Computed values

Within PBEsol, hexagonal Co$_2$AgPd [P$\bar{6}$m2, hexagonal] is found to have a calculated band gap of 0.00 eV.

trigonal SrCd$_2$F$_6$ [P$\bar{3}$m1, trigonal] (lattice fixed to that of SrCa$_2$F$_6$) was studied in HSE06@PBE, where its calculated band gap equals 5.73 eV.

alpha-cristobalite SiO$_2$ [P4$_1$2$_1$2, tetragonal] ((100) plane strained biaxially by +2%) was studied in MS2, where its calculated band gap equals 5.91 eV. In experiments on unstrained SiO2 (α-quartz, P3121), the band gap is 8.9 eV.

Within PBE, hexagonal Na$_2$MgCd [P6$_3$/mmc, hexagonal] is found to have a calculated band gap of 0.00 eV.

Within TPSS, WC-type NbN [P-6m2] (+2% uniaxial strain along [0001], other dimensions held) is found to have a calculated band gap of 0.00 eV. In experiments on unstrained NbN (δ, cubic, Fm-3m), the band gap is 0 eV (a metal, no gap).

orthorhombic Ga$_7$N$_2$P$_3$As$_2$ [Imm2, orthorhombic] was studied in PW91, where its calculated band gap equals 0.00 eV.

monoclinic SnGe [C2/m, monoclinic] was studied in r2SCAN, where its calculated band gap equals 0.00 eV.

Within PBEsol, NiHf2 [Fm-3m] is found to have a calculated band gap of 0.00 eV. In the lab, NiHf2 (C16, I4/mcm) shows a band gap of 0 eV (a metal, no gap).

monoclinic SnWO$_5$ [Pm, monoclinic] ((001) plane strained biaxially by -0.75%) was studied in HSE06@PBE, where its calculated band gap equals 2.20 eV.

Within r2SCAN, orthorhombic WGeSi [Cmmm, orthorhombic] is found to have a calculated band gap of 0.00 eV.

tetragonal GeSi$_3$ [P$\bar{4}$m2, tetragonal] was studied in rSCAN, where its calculated band gap equals 0.55 eV.

tetragonal HfO$_2$ [P4$_2$/nmc, tetragonal] was studied in HSE06@PBE, where its calculated band gap equals 6.45 eV. Experiment gives HfO2 (phase not stated) a band gap of 5.5 eV (approximate).

Within HSE06@PBE, monoclinic GaB$_4$P$_5$ [Cm, monoclinic] ((001) plane strained biaxially by +1.2%) is found to have a calculated band gap of 1.19 eV.

tetragonal FePt$_6$Si [P4/mmm, tetragonal] was studied in RPBE, where its calculated band gap equals 0.00 eV.

Within HSE06@PBE, trigonal Al$_3$PAs$_2$ [P3m1, trigonal] ((0001) plane strained biaxially by +1.5%) is found to have a calculated band gap of 2.06 eV.

Within HSE06@PBE, triclinic Al$_2$Ge$_4$O$_{11}$ [P$\bar{1}$, triclinic] (+1% uniaxial strain parallel to [010]) is found to have a calculated band gap of 4.21 eV.